Calculated properties

Formula, Symmetry, Case, Theory, Remark, Result
HgSe, Pmmn, "(100) surface, 6.5 Å film", HSE, doubtful: it includes the strain energy of another functional's geometry, surface energy 0.17 J/m2
CoC4N2H8O4, C2/m, "sheet, 1 layer", rVV10, -, net magnetic moment 0.16 μB/atom
B-type scandium sesquioxide, C2/m, "phosphorus at the oxygen position (P(O)) (site 3 of 5), on 1 of 27 sublattice sites", r2SCAN+rVV10, -, net spin moment of the cell 1 μB; largest spin moment on one atom 0.413 μB
CoCr2Ge, F-43m, -, LDA (VWN), doubtful, density of states within about 0.4 eV of the Fermi level 1.019 states/eV per atom; spin polarisation near the Fermi level 54.90 %; largest spin moment on one atom 1.288 μB
Sr6AuN, C2/m, "neutral N vacancy, 32-atom cell, from the pure elements", r²SCAN, -, formation energy 1.75 eV
Ni2PtCo3, C2/m, "(1 1 0) slab, d_slab = 9.7 Å", GGA-PBEsol, -, work function 4.70 eV
Ir5V, Cmmm, "(1 0 0) slab, d_slab = 3.8 Å", HSE, -, density of states within about 0.2 eV of the Fermi level 1.057 states/eV per atom
GaZnTi2, P4/mmm, -, GGA-PBEsol, -, density of states within about 0.4 eV of the Fermi level 0.858 states/eV per atom
InSc2YN4, C2/m, "neutral nitrogen vacancy (V(N)) (next to 1 In, 3 Sc and 2 Y), 32-atom supercell", HSE, -, calculated widest gap near the Fermi level 1.195 eV; calculated gap between filled and empty levels 0.000 eV
ZnCu3Sn3SiP8, C2, -, PET-MAD-S 1.6 (machine-learned potential), -, transverse speed of sound in a polycrystal 2.473 km/s; elastic Debye temperature 301.7 K
Sn2Ca6O, P-3m1, "(10-10) slab, d_slab = 11.9 Å", r²SCAN, -, surface energy 0.84 J/m2
ordered Mg0.5Zn0.5S0.75Se0.25, Pm, "neutral magnesium vacancy (V(Mg)) (next to 4 S), vs. pure elements, 32 atoms/cell", GGA-PBEsol, -, formation energy 5.78 eV
PdCsTe, C2/m, "neutral cesium vacancy (V(Cs)), vs. pure elements, 36 atoms/cell", GGA-PBEsol, -, formation energy 2.28 eV
ZnNaKO2, C2/c, "(0 0 1) slab, d_slab = 6.7 Å", r²SCAN, -, calculated band gap 2.11 eV
SnZrBa2O6, P4/mmm, "neutral barium vacancy (V(Ba)), vs. pure elements, 30 atoms/cell", GGA-PBEsol, doubtful, formation energy 9.08 eV
β-tungstia, Pbcn, -, r²SCAN, -, lattice constant a 7.577 Å; lattice constant b 7.708 Å; lattice constant c 7.458 Å
Al2MoTi, Imm2, "(0 1 0) slab, d_slab = 12.6 Å", OFR2, -, work function 4.27 eV
Bi2InY, -, "thin film exposing the (110) face, ~9 Å thick, outermost Y replaced by Lu", r²SCAN, doubtful, density of states within about 0.2 eV of the Fermi level 0.433 states/eV per atom
Zn4VTi, P4/mmm, "(1 1 0) slab, d_slab = 5.8 Å", PBEsol+DMFT, -, calculated band gap 0.00 eV
Al5CuPtSr, Imm2, "(0 1 0) slab, d_slab = 14.6 Å", BEEF-vdW, -, work function 4.04 eV
CdPb3S4, Imm2, "indium at the lead position (In(Pb)) (5-fold site), on 1 of 9 sublattice sites", rev-vdW-DF2, doubtful: it includes the strain energy of another functional's geometry, substitution energy 0.48 eV
Nb7Ru, I4/mmm, "neutral Ru vacancy, 32-atom cell", HSE, -, density of states within about 0.4 eV of the Fermi level 0.780 states/eV per atom
Cd3Hg2S4Te, Imm2, -, Stillinger-Weber (force field), without LO-TO splitting, highest zone-center phonon frequency 374 cm-1
V2Ti4C3N3, P3m1, -, GGA-PBEsol, -, formation energy -1.28 eV/atom